Computed values

At the HSE level, MgGa$_2$SnAs$_4$ [I$\bar{4}$2m] shows a computed largest energy gap near the Fermi level of 1.135 eV and a computed energy gap between occupied and unoccupied states of 1.135 eV.

At the HSE level, Pb$_4$SnSe$_4$Te [Cm] shows a ΔH$_f$ of -0.5 eV per atom.

According to GGA-PBEsol, Ta3TiC2Sn2 [P3m1] has an electronic DOS in a window of about ±0.2 eV centered on the Fermi energy of 0.490 states/eV per atom, a G$_{VRH}$ of 74.73 GPa, an E$_{Hill}$ of 193.1 GPa, an elastic stiffness constant C$_{11}$ of 234.3 GPa, an elastic stiffness constant C$_{12}$ of 56.58 GPa and an elastic stiffness constant C$_{13}$ of 161.7 GPa.

According to GGA-PBEsol, the (001) surface of HfTaGe [I4/mmm] (t$_{film}$ = 14.6 Å) has a surface energy of 2.0 J m-2.

According to r²SCAN, a neutral Pd vacancy (site 5 of 5) in ScNbPd14 [P4/mmm] (32-atom cell) has an electronic DOS in a window of about ±0.4 eV centered on the Fermi energy of 0.872 states/eV per atom.

At the GGA-PBEsol level, Hf$_5$ZrC$_4$N$_2$ [P3m1] shows an electronic DOS in a window of about ±0.4 eV centered on the Fermi energy of 0.180 states/eV per atom.

At the OFR2 level, La$_\text{Ba}$ (12-fold site) in Ba$_8$Sr$_6$Ir [R$\bar{3}$] (1/16 substitution) (remark: doubtful: it includes the strain energy of another functional's geometry) shows a substitution energy E$_{sub}$ of 0.9 eV.

At the r2SCAN+rVV10 level, the (11$\bar{2}$0) surface of Ni$_3$Ag$_3$Sn$_2$ [R$\bar{3}$m] (t$_{film}$ = 10.9 Å) shows a work function Φ of 4.7 eV.